Computed values

Task: estimate the r²SCAN+rVV10 result for the band of the Si-O stretch of OH bonded to Si (3 modes per cell) at the reacting site before the step O-H* + HfCl4 → O-HfCl3* + HCl on (OH + H)/Si(100)-(2×1) with one pair on every dimer and all pairs oriented alike along the row (computational cell 1.2 nm² in area).
Answer: mean harmonic wavenumber weighted by IR intensity 821 cm-1 and harmonic frequency of the deuterated isotopologue (D replacing H) 831 cm-1

Q: What does r²SCAN+rVV10 give for a gain peak (mostly the scissor of NH2 bonded to Hf and Si) in the infrared difference spectrum (after less before, reacting groups only, field normal to the surface, 20 cm-1 line width) of the step N-HfCl3* + N2H4 → N-HfCl2(NHNH2)* + HCl (earlier: HfCl4 binds at N-H and loses Cl as HCl) on (0001) surface of β-Si3N4 bearing 6.0 NH2 and 6.0 NH per square nanometer (computational cell 1.5 nm² in area) (remark: such values missed their lab check in r2SCAN+rVV10; the product may have lower forms)?
A: The harmonic frequency is 1572 cm-1.

Q: What does HSE06 at r²SCAN's lattice give for the Al_La–N_O complex in hexagonal lanthanum(III) oxide (charge +4, at a 4-fold site of O, C1 symmetry, local vibrational mode: the 2nd highest of 6, an asymmetric O-N-O stretch) (remark: its lab check passed, but had no case like this)?
A: The harmonic vibrational frequency is 1045 cm-1.

Q: What does r²SCAN+rVV10 give for the band of the O-H stretch of OH bonded to two Zr (3 modes per cell) at the reacting site before the step O-H* + MoO2Cl2 → O-MoO2Cl* + HCl on OH-terminated monoclinic ZrO2(001) (7.5 bridging OH nm⁻²) (computational cell 1.1 nm² in area) (remark: such values missed their lab check in r2SCAN+rVV10)?
A: The mean harmonic wavenumber weighted by IR intensity is 3812 cm-1, the Morse-estimated fundamental ν01 is 3626 cm-1 and the harmonic frequency of the deuterated isotopologue (D replacing H) is 2774 cm-1.